Co2GaGe [Fm-3m], neutral Ge vacancy defect (Vac_Ge), 32 atoms/cell by DFT (LDA) (remark: doubtful) -> net spin magnetization integrated over the cell 5.538 μ_B